Calculated properties

Compound & Symmetry & System & Functional & Remark & Result \\
\hline
the second intermediate in the aqueous cleavage of the Ge-Sn bond of Ge(OH)3-SnH3 (a cluster model of GeSn) by HF2⁻ & - & 3 further explicit waters, etchant at 1 mol/L, associative path; at this point: with the bond broken and a new group on the center & ωB97M-V/SMD//B3LYP-D4 & - & IAO-derived charge of the germanium center 1.84 e; net atomic charge of the leaving Sn from IAO population analysis -0.14 e; Ge–F Wiberg index for the newly created bond 0.62 \\
wurtzite AlN & P63mc & B on Al's site next to interstitial H, charge -1, Cs symmetry, local vibrational mode: the 2nd highest of 5, a bend or wag of H across its bond to B & r2SCAN & - & change in harmonic wavenumber upon deuteration at the defect's H site -468.1 cm^-1; harmonic H/D frequency ratio with the defect's H replaced by D 1.387 \\
transition state of the gas-phase reaction Al(CH3CH(CH3)O)(CH3)2 + Si(OH)2(OSiH3)2 → Al(OSi(OH)(OSiH3)2)(CH3CH(CH3)O)(CH3) + CH4 & - & singlet path; second reactant: a molecular model of a geminal silanol; surface modeled: silica & ωB97X-D3(BJ) & - & breaking Al–C bond length 2.10 Å; Al-C Mayer bond order (breaking bond) 0.73; breaking H–O bond length 1.18 Å; H-O Mayer bond order (breaking bond) 0.44; forming Al–O bond length 1.86 Å; Mayer bond order between the bond-forming Al and O atoms 0.66 \\
hydroxylated (-111) face of monoclinic-phase HfO2 with singly coordinated OH at 2.3 nm⁻² and bridging OH at 2.3 nm⁻² & - & band of the O-H stretch of hydrogen-bonded OH bonded to two Hf (one mode per cell) at the reacting site before the step OH* + aniline → NHPh* + H2O, computational cell 1.3 nm² in area & rev-vdW-DF2 & not checked against measurements & IR intensity per cell with the field normal to the surface 38 km/mol \\
Al(EtCp)Cl2 adsorbed on Al/Ir-terminated IrAl(110) & - & - & rev-vdW-DF2 & this method missed its lab check & adsorption energy E_ads (negative = bound) -3.17 eV; formation energy (reference phases: Al(s), CH4(g), HCl(g), H2(g)) 1.55 eV \\
V_Si near the interface of SiO2 on the polar faces of 4H-SiC & - & 6.4 Å from the SiO2/4H-SiC(000-1) interface (C face, interface 2), on the SiC side, site bonded to 4 C & HSE06 & one site in one model; a metastable level; the defect moves or rebonds away from this site; a broken-symmetry spin state; this method missed its lab check & ε_vert(+1 → 0) − E_VBM of 4H-SiC 2.63 eV; Franck-Condon shift in the final state of the +1 → 0 charge transition 0.53 eV; ε_vert(0 → +1) − E_VBM of 4H-SiC 1.60 eV; Franck-Condon shift in the final state of the 0 → +1 charge transition 0.51 eV; offset ΔQ of the potential energy minima in the configuration coordinate diagram, +1/0 2.1 amu^½ Å \\
an SnS-type monolayer of SnSe & - & at +2% strain along the zigzag axis with the other axis held, relaxed from a polar start & r2SCAN+rVV10 & not checked against measurements & smallest Sn-Se separation for Sn atoms having 5 neighbors 2.69 Å; longest Sn–Se contact around Sn in 5-fold coordination 3.38 Å \\
unsupported (011) nanosheet comprising 8 cationic layers of orthorhombic Pca21-ZrO2 & - & 1 by 2 cell, polar axis c, positive face gains 3 F⁻ and negative face has as many O swapped out for F per 76 Å² cell & r2SCAN+rVV10 & not checked against measurements; it may have no barrier to the lower form; only metastable & layer-resolved ECoN, cation layer 1 from the positive (P+) polar surface 5.5; layer-resolved ECoN, cation layer 2 from the positive (P+) polar surface 6.7; layer-resolved ECoN, cation layer 3 from the positive (P+) polar surface 6.8; layer-resolved ECoN, cation layer 4 from the positive (P+) polar surface 6.9; layer-resolved ECoN, cation layer 5 from the positive (P+) polar surface 6.8; layer-resolved ECoN, cation layer 6 from the positive (P+) polar surface 6.5 \\